Calculations on Si-site Nb impurity at the 90-degree Shockley partial dislocation in Si (Fd3̄m) (Burgers vector 1/6⟨112⟩, line along ⟨110⟩, glide plane (111), core structure: glide set, with the double-period reconstruction, one defect per 15.4 Å of line) with DFT-r2SCAN yield a Nb nearest-neighbour distance at the dislocation core (q = 0) of 2.41 Å, a Löwdin charge on Nb at the dislocation core in charge state 0 of 0.48 e, a local magnetic moment of Nb at the dislocation core, charge state 0 (Hirshfeld partitioning) of 0.67 Bohr magnetons, a distance r from the core center, most stable site, charge state 0 of 0.4 Å and an excess Voronoi cell volume in the defect-free core at its preferred segregation site (charge state 0) of 2.3 %.

Calculations on an O atom (bonded to 1 In, 1 Ga and 1 Zn; 3.70 Å from the defect) at interstitial H (charge +1; as a hydroxyl; nearest metals Zn at 2.6 Å, In at 2.6 Å, Ga at 2.6 Å, In at 2.7 Å and Zn at 2.8 Å) in non-crystalline InGaZnO₄ with DFT-r2SCAN (remark: not checked against measurements; a learned potential made the glass; includes a lasting rearrangement of the glass; without the cell's charged background, about 0.2 eV higher per unit of positive charge; with the core hole its sign may differ) yield an O 1s binding energy shift in the initial-state approximation, relative to the O mean in the pristine film of -0.22 eV and an initial-state ΔBE(O 1s) vs. the same atom without the defect of 0.00 eV.

Calculations on an O atom (bonded to 1 In and 3 Zn; 3.32 Å from the defect) at an O vacancy (charge +2; the missing O was bonded to 4 Zn; nearest metals Zn at 1.8 Å, Zn at 1.9 Å, Zn at 2.0 Å, Zn at 2.1 Å and Zn at 3.0 Å) in amorphous oxide of In and Zn in the atomic ratio 1:3 with DFT-r2SCAN (remark: not checked against measurements; a learned potential made the glass; without the cell's charged background, about 0.2 eV higher per unit of positive charge; with the core hole its sign may differ) yield an O 1s binding energy shift in the initial-state approximation, relative to the O mean in the pristine film of 0.30 eV and an initial-state ΔBE(O 1s) vs. the same atom without the defect of 0.21 eV.

With HSE06 (partly with r2SCAN force constants) + T-matrix and Boltzmann transport, we obtain for La on B's site in BN (F-43m) (charge +2, no free-carrier scattering, 1e20 defects/cm³) (remark: the same calculation in r2SCAN missed its lab check on dopants that give free carriers; from a small supercell, whose images affect the defect strongly) a phonon thermal conductivity at room temperature with the defect's mass mismatch but unchanged force constants of 341 W/mK.

Calculations on adsorbed NH₂ on Ru(0001) bearing 1.3 preadsorbed 1,5-cyclooctadiene (cod) molecules per nm² (1.59 nm² cell, cod: 1,5-cyclooctadiene) with rev-vdW-DF2 (remark: this method missed its lab check on clean surfaces) yield a ΔE_form (ref. NH₃(g) and H₂(g)) of -0.60 eV.

Calculations on Mo(CO)₆(a) → Mo(CO)₅(a) + CO(a) at the Si-terminated Mo₅Si₃(110) surface with harmonic transition-state theory on r2SCAN+rVV10//rev-vdW-DF2 (remark: the same calculation in rev-vdW-DF2 missed its lab check on barriers; a ligand is bound by another atom than usual) yield a log10 of the reverse rate coefficient in s⁻¹ per surface site at 300 °C, for unit coverages of the reacting species of -13.8.

Calculations on solid Mn(C4H11NO)(acac)2 (C4H11NO has SMILES CN(C)CCO) (molecular crystal, sp. gr. P1̄, Z(primitive) = 2) with PBE0-D4//rev-vdW-DF2 (remark: the same calculation in rev-vdW-DF2 missed its lab check on differences between like compounds) yield a static energy of sublimation ΔE_sub, phonons and molecular vibrations excluded of 142.5 kJ/mol, a molar sublimation enthalpy Δ_subH_m(298 K) of 138.8 kJ/mol and a van der Waals (D4) contribution to the static-lattice sublimation energy of 120.1 kJ/mol.

With DFT-r2SCAN, we obtain for sodium replacing gallium (Na_Ga) in GaN (charge -1, Cs but nearly C3v symmetry, local vibrational mode: the 6th highest of 8, in a phonon gap) (remark: its lab check passed, but had no case like this; a nearby empty level may soften the modes too much) a vibrational frequency in the harmonic approximation of 502 cm-1.

Calculations on the sodium-nitrogen pair (Na_Zn–N_O) in ZnO (charge +4, C1 symmetry, local vibrational mode: the 4th highest of 5 found about its light atoms, mostly of atoms other than the defect's N, in a phonon gap) with DFT-r2SCAN (remark: its lab check passed, but had no case like this; further local modes may be missing) yield a Δω_harm (¹⁴N → ¹⁵N at the defect N) of -1.0 cm-1.

Calculations on the encounter complex in the gas-phase protolytic reaction of TiF₄ with CH₃SH yielding Ti(CH₃S)F₃ and HF (in the singlet electronic state) with ωB97M-V//ωB97X-D3(BJ) (remark: not checked against measurements) yield an enthalpy relative to the separated reactants at 298 K of -35.0 kJ/mol.

With RPBE//r2SCAN+rVV10, we obtain for the removal of one surface atom as NH3(g) on originally pristine β-phase Si₃N₄(101̄0) surface that has adsorbed 3.0 HBr per square nanometer (simulation cell with a 1.32 nm² cross-section parallel to the surface) (remark: not checked against measurements; a rebuilt layer, which a real surface needn't reach; an upper bound) a ΔE_removal at the most favorable site found, with any ligands drawn from the surface of 7.84 eV.

Calculations on one Cl2 molecule in OSG (SiCOH) with one methyl group per Si atom (modeled as Si₂₂C₂₂O₃₃H₆₆) (at the top of the barrier in one periodic cell's bottleneck, closest contact 2.51 Å between Cl of the gas and H of the glass, opening centred 1.17 Å from the nearest atom of the undisturbed structure) with r2SCAN+rVV10 (remark: the glass is a bond-switching model; for the intact gas, which may also react with the glass; one of the path's saddles is unconfirmed, so the barrier may be too low; the top is approximate, as no saddle converged) yield a harmonic vibrational frequency of the guest's highest mode with the glass atoms frozen of 530 cm-1, a 2nd largest harmonic wavenumber of the guest species with the host immobilized of 150 cm-1, a rigid-host harmonic frequency ω of guest mode 3 (in descending order of frequency) of 110 cm-1, a 4th highest harmonic vibrational wavenumber of the guest in the rigid glass of 100 cm-1 and a 5th highest harmonic vibrational wavenumber of the guest in the rigid glass of 70 cm-1.

Calculations on the yttrium-lanthanum pair (Y_Zr–La_Hf) in HfZrO₄ (Pc) (ordered alloy, ground-state structure in each charge state) with DD-r2SCAN (remark: not checked against measurements) yield a relaxation volume of the defect with charge 0 of 20.7 Å3, a slope of the defect formation energy versus biaxial strain in the (001) plane (tensile positive) for charge state 0 of -316 meV/% and a ∂E_form/∂ε for [100] uniaxial loading with free lateral relaxation, tensile strain positive, charge 0 of -101 meV/%.

Calculations on an N atom (in C16H41N4Ta; bonded to H, 2 C and Ta; donating an H bond to O) of reacted Ta(NtBu)(NEt2)3 (turned into C16H41N4Ta (with H2 from the slab, on O)) on amorphous Al2O3 with 7.2 OH per nm² (coverage 0.45 per nm²) with HSE06 ΔSCF on r2SCAN+rVV10 geometries (remark: its lab check passed, but had no case like this; one small patch, and a learned potential made the glass; the surface is metastable, as it has a lower form; other products may be lower) yield an E_B(N 1s) (adsorbate-free surface E_vac = 0, calibrated to one experimental line) of 404.32 eV.

Calculations on one Ca atom on free-standing monolayer 1T-PtS2 with one S vacancy in the upper face with rev-vdW-DF2 on r2SCAN+rVV10 geometries (remark: the same calculation in r2SCAN+rVV10 missed its lab check) yield an E_b at the lowest-energy site, relative to the free atom (positive = bound) of 3.95 eV, a transition-state energy for penetration relative to the free atom of -1.58 eV, a relative energy of the deepest site (zero: adatom on pristine sheet) of -1.30 eV and an energy of the penetration transition state referenced to the adatom on the pristine sheet of 1.06 eV.

Calculations on the reaction Co(tmeda)Cl2(g) + 5/3 Al(N(CH3)2)3(g) → CoAl(s) + 2/3 AlCl3(g) + 5 CH3NCH2(g) + 3/2 C2H4(g) + 2 HCN(g) + 9/2 H2(g) + CH4(g) (tmeda: tetramethylethylenediamine) with optB88-vdW//rev-vdW-DF2 (remark: this method missed its lab check, putting depositions too far uphill) yield a reaction energy from total electronic energies of 8.96 eV, a reaction free energy ΔG(T = 200 °C, p_i = 1 bar for each gas) of -1.40 eV, a reaction free energy ΔG(T = 300 °C, p_i = 1 bar for each gas) of -3.19 eV and a reaction free energy ΔG(T = 400 °C, p_i = 1 bar for each gas) of -4.98 eV.

With r2SCAN on rescaled PBEsol geometries, we obtain for a self-supporting film (orientation (0001), thickness 0.79 nm) of Co (P6₃/mmc) (4-atomic-layer slab, ordered O adsorption on the top side at a coverage of 9.6 × 10¹⁴ atoms/cm²) a highest atom-resolved magnetic moment of 1.95 Bohr magnetons, an algebraically smallest magnetic moment on any atom (largest moment defined as positive) of 0.09 Bohr magnetons and a Σμ_i over all atoms in the 9-atom cell of 14.55 Bohr magnetons.

With LDA on rescaled PBEsol geometries, we obtain for the step running along the [11̄0] direction on the (110) facet of WSi₂ (C11b structure, unreconstructed, one layer high) (remark: the same calculation in r2SCAN+rVV10 missed its lab check; not converged with the slab's thickness or the k-mesh; the unreconstructed terrace may be unstable against steps) a formation energy per unit step length extrapolated to the non-interacting step limit from terrace widths between 7.8 and 15.6 Å of -14.1 meV/Å.

Calculations on N2 adsorbed on Rh(111) precovered with 2.5 Me-amd per nm² (1.57 nm² cell, Me-amd: N,N'-dimethylacetamidinate) with RPBE//rev-vdW-DF2 (remark: the same calculation in rev-vdW-DF2 missed its lab check on clean surfaces; the clean surface's cell may differ in width) yield a ΔΔE_ads vs. clean surface (positive = weaker binding) of 0.13 eV.

With DFT-r2SCAN, we obtain for a Zn atom (bonded to 4 O; 3.43 Å from the defect) at interstitial H (charge -1; as a hydroxyl; nearest metals Ga at 2.3 Å, In at 2.7 Å, In at 2.8 Å, In at 3.1 Å and Ga at 3.2 Å) in amorphous 2:3:1 indium-gallium-zinc oxide (remark: not checked against measurements; a learned potential made the glass; it may ionize in a larger cell; metals trap two of the electrons, and in HSE06 such forms are almost never as stable as charge +1; without the cell's charged background, about 0.2 eV higher per unit of positive charge; with the core hole its sign may differ) a Zn 1s binding energy shift in the initial-state approximation, relative to the Zn mean in the pristine film of -0.01 eV and an initial-state ΔBE(Zn 1s) vs. the same atom without the defect of 0.00 eV.

With rev-vdW-DF2, we obtain for an ordered monolayer of the alcohol C18H38O (R-OH → RO* + ½ H2, R = octadecyl) on bare (100)-oriented TiN surface (surface density 3.2 molecules per nm², 2 in each cell) (remark: not checked against measurements) a monolayer formation energy per molecule from the uncoated substrate and the vapor (negative values favorable) of -2.68 eV, an area-normalised energy of reaction between the uncoated substrate and the vapour (negative when exothermic) of -8.6 eV/nm² and a φ (uncoated substrate) of 3.19 eV.

With LAK with a full core hole on r2SCAN geometries, we obtain for the mean spectrum of 8 random O atoms in amorphous 5:1:3 indium-gallium-zinc oxide (defect-free quenched configuration #5, spectral broadening 1 eV, measured ZnO peak used as the energy calibration standard) (remark: such values missed their lab check; a learned potential made the glass) an oxygen K-edge photoabsorption onset (defined by σ reaching 0.25 Mb) of 531.70 eV, a centroid energy of the O K-edge absorption spectrum between 528 and 548 eV of 538.46 eV and an O K-edge absorption peak energy (single peak) of 534.6 eV.

Calculations on the 13 non-hydroxyl O atoms (those within 4 Å of the defect) at interstitial H (charge +1; as a hydroxyl; nearest metals Ga at 2.5 Å, Ga at 2.7 Å, Ga at 2.7 Å, In at 2.7 Å and Ga at 3.3 Å) in amorphous In-Ga oxide (In:Ga = 1:2) with DFT-r2SCAN (remark: not checked against measurements; a learned potential made the glass; without the cell's charged background, about 0.2 eV higher per unit of positive charge) yield an average initial-state O 1s core-level binding energy shift relative to the same atoms in the defect-free structure of 0.11 eV.

With LC-ωPBE-D3(BJ)/SMD//B3LYP-D4, we obtain for Ti–N bond cleavage in Ti(OH)₃-NHTi(OH)₃ (a cluster model of an oxidized titanium nitride surface) by H₃PO₄ in aqueous solution (with 3 extra explicit water molecules and 1 M etchant, route where the new group first attaches to the metal) (remark: this method missed its lab check; no saddle was found, so a constrained structure stands in for it; includes the metal's uptake of water; the metal may hold too few waters; forms with a further bridge, which can be much lower, were left out) a free-energy change from the separated reactants to the second transition state (Ti–N bond scission accompanied by hydrogen transfer) at 25 °C of -33.7 kJ/mol.